DFT results

When gallium nitride in #160 (cell parameters taken from AlN) is calculated with DFT (PBEsol), the lowest ω_opt(Γ) (< 0 if imaginary) is 84.40 cm-1, the average high-frequency dielectric constant is 5.572, the isotropically averaged refractive index n(λ → ∞) is 2.361 and the refractive index difference ne − no is 0.010. When unstrained GaN (wurtzite, P63mc) is measured, the electronic permittivity is 5.35 (high-frequency) and the refractive index is 2.35 (at 1000 nm).
When Ba4 S3 Se1 in #221 (cell parameters taken from Sr₄S₃Se) is calculated with hybrid DFT (HSE06), the calculated Eg^dir is 2.551 eV.
When LiRuF6 in R-3 is calculated with hybrid DFT (HSE06) (remark: without LO-TO splitting), the maximum zone-center phonon frequency (no LO-TO splitting) is 690 cm-1.
When Na2ThP2 in P-3m1 is calculated with DFT (PBEsol), the ΔHf is -0.8 eV atom⁻¹.
We ran r2SCAN+rVV10 on Pt1 S2 Te2 Zr1 in #156 and found that its ΔHf is -1.1 eV atom⁻¹.
We ran AM05 on Hf2 Ti1 V1 in #216 and found that its electronic density of states near the Fermi level (within about 0.2 eV) is 1.806 states/eV per atom, its ⟨vF⟩ is 2.953 10⁵ m/s, its DOS spin polarization near EF is -11.63 % and its maximum spin magnetic moment on a single atom is 1.021 Bohr magnetons.
We ran DFT (PBEsol) on C2 Nb1 Ti1 in #160 and found that its Debye temperature from elastic constants is 746.0 K.
We ran DFT (PBEsol) on As8 Ga9 N1 in #157 ((101̄0) biaxial strain, ε = +0.8%) (remark: doubtful: differences from other cells or methods may come from unequal k-meshes, smearings or other settings) and found that its lowest ω_opt(Γ) (< 0 if imaginary) is 54.10 cm-1.